Calculated properties

crystal & space group & system & theory & net moment [μB per atom] \\
\hline
MnSn2 & I4/mcm & +0.8% uniaxial strain along [001] & SCAN & 0.81 \\